{"formula": "gas-phase dissociation ScH(vinyl)2⁻ (rearranged) → ScH(vinyl) + C2H3⁻", "xc": "ωB97M-V//ωB97X-D3(BJ)", "remark": "not checked against measurements", "dissociation energy at 0 K [eV]": 3.30}
{"formula": "gas-phase dissociation SiF3(OPh)⁻ → SiF2(OPh)⁻ + F", "xc": "ωB97M-V//ωB97X-D3(BJ)", "remark": "not checked against measurements; the ion is at best metastable", "dissociation energy at 0 K [eV]": 4.11}
{"formula": "CoO⁻ formation by gas-phase elimination of atomic Br from CoOBr⁻", "xc": "ωB97M-V//ωB97X-D3(BJ)", "remark": "not checked against measurements; a ground state's spin is unsure", "dissociation energy at 0 K [eV]": 4.76}
{"formula": "the gas-phase dissociation MgCl(OH)⁺ → Mg(OH)⁺ + Cl", "xc": "ωB97M-V//ωB97X-D3(BJ)", "remark": "not checked against measurements", "dissociation energy at 0 K [eV]": 1.49}
{"formula": "gas-phase dissociation SiF3(OPh)⁻ → SiF3⁻ + OPh", "xc": "ωB97M-V//ωB97X-D3(BJ)", "remark": "not checked against measurements; the ion is at best metastable", "dissociation energy at 0 K [eV]": 1.69}
{"formula": "gas-phase dissociation Zn(OMe)2⁺ → Zn(OMe) + OCH3⁺ (rearranged)", "xc": "ωB97M-V//ωB97X-D3(BJ)", "remark": "not checked against measurements", "dissociation energy at 0 K [eV]": 1.20}
{"formula": "bond cleavage in isolated InCl2(NSi2H6)⁻ giving InCl2⁻ + NSi2H6", "xc": "ωB97M-V//ωB97X-D3(BJ)", "remark": "not checked against measurements", "dissociation energy at 0 K [eV]": 2.20}
{"formula": "gas-phase dissociation Ni(CNMe)⁻ → Ni⁻ + CNMe", "case": "CNMe: methyl isocyanide", "xc": "ωB97M-V//ωB97X-D3(BJ)", "remark": "not checked against measurements; unsure, as CCSD(T) disagrees; the double hybrid and the other functionals disagree; spin-contaminated", "dissociation energy at 0 K [eV]": 0.21}
{"formula": "the gas-phase dissociation ZrCl(OEt)⁺ → ZrCl + OEt⁺ (rearranged)", "xc": "ωB97M-V//ωB97X-D3(BJ)", "remark": "not checked against measurements; a ground state's spin is unsure", "dissociation energy at 0 K [eV]": 5.12}
{"formula": "the gas-phase dissociation Sc(SH)2⁻ → Sc(SH)⁻ + SH", "xc": "ωB97M-V//ωB97X-D3(BJ)", "remark": "not checked against measurements", "dissociation energy at 0 K [eV]": 4.18}
{"formula": "Co(PF3)3⁺ → PF3⁺ + Co(PF3)2 (gas phase)", "xc": "ωB97M-V//ωB97X-D3(BJ)", "remark": "not checked against measurements; the double hybrid and the other functionals disagree", "dissociation energy at 0 K [eV]": 5.72}
{"formula": "gas-phase dissociation AlH3(thf)⁻ (in loosely held pieces) → AlH2(thf) + H⁻", "case": "thf: tetrahydrofuran", "xc": "ωB97M-V//ωB97X-D3(BJ)", "remark": "not checked against measurements; the ion is at best metastable; a dipole-bound anion wouldn't show in this basis", "dissociation energy at 0 K [eV]": 2.51}
{"formula": "the gas-phase dissociation SnCl3(OPh)⁻ → SnCl3⁻ + OPh", "xc": "ωB97M-V//ωB97X-D3(BJ)", "remark": "not checked against measurements", "dissociation energy at 0 K [eV]": 0.68}
{"formula": "gas-phase elimination of atomic fluorine from MoF2⁺ yielding MoF⁺", "xc": "ωB97M-V//ωB97X-D3(BJ)", "remark": "not checked against measurements", "dissociation energy at 0 K [eV]": 4.45}
{"formula": "the gas-phase dissociation SeH(NMe2)⁻ (in loosely held pieces) → Se(NMe2)⁻ + H", "xc": "ωB97M-V//ωB97X-D3(BJ)", "remark": "not checked against measurements", "dissociation energy at 0 K [eV]": 1.77}
{"formula": "gas-phase Ge-atom loss from the Ge(SH)⁺ cation to form SH⁺", "xc": "ωB97M-V//ωB97X-D3(BJ)", "remark": "not checked against measurements; an atom's spin-orbit lowering may be too small", "dissociation energy at 0 K [eV]": 6.43}
{"formula": "gas-phase dissociation Si(CH2tBu)(OMe)3⁺ → Si(CH2tBu)(OMe)2 + OCH3⁺ (rearranged)", "xc": "ωB97M-V//ωB97X-D3(BJ)", "remark": "not checked against measurements", "dissociation energy at 0 K [eV]": 3.59}
{"formula": "gas-phase dissociation TiF4(NH3)⁺ (in loosely held pieces) → TiF3(NH3) + F⁺", "xc": "ωB97M-V//ωB97X-D3(BJ)", "remark": "not checked against measurements", "dissociation energy at 0 K [eV]": 12.38}
{"formula": "the gas-phase dissociation SnF4(thf)⁺ (in loosely held pieces) → SnF3(thf)⁺ + F", "case": "thf: tetrahydrofuran", "xc": "ωB97M-V//ωB97X-D3(BJ)", "remark": "not checked against measurements", "dissociation energy at 0 K [eV]": 2.16}
{"formula": "C2H4 elimination from gaseous AuCl(C2H4)⁺ yielding AuCl⁺", "xc": "ωB97M-V//ωB97X-D3(BJ)", "remark": "not checked against measurements", "dissociation energy at 0 K [eV]": 2.63}
{"formula": "gas-phase dissociation TiCp(NMe2)3⁺ → TiCp(NMe2)2 + NMe2⁺", "xc": "ωB97M-V//ωB97X-D3(BJ)", "remark": "not checked against measurements; a ground state's spin is unsure; the ion is taken intact, though it has a lower isomer", "dissociation energy at 0 K [eV]": 4.87}
{"formula": "gas-phase dissociation SiCl2(OiPr)⁻ → SiCl2 + OiPr⁻", "xc": "ωB97M-V//ωB97X-D3(BJ)", "remark": "not checked against measurements", "dissociation energy at 0 K [eV]": 3.92}
{"formula": "gas-phase dissociation nBuOH⁺ (rearranged) → nPr + CH2OH⁺", "case": "parent molecule: 1-butanol", "xc": "ωB97M-V//ωB97X-D3(BJ)", "remark": "not checked against measurements", "dissociation energy at 0 K [eV]": 1.68}
{"formula": "dissociation of gaseous PHF2⁺ into PF2 and H⁺", "xc": "ωB97M-V//ωB97X-D3(BJ)", "remark": "not checked against measurements", "dissociation energy at 0 K [eV]": 6.25}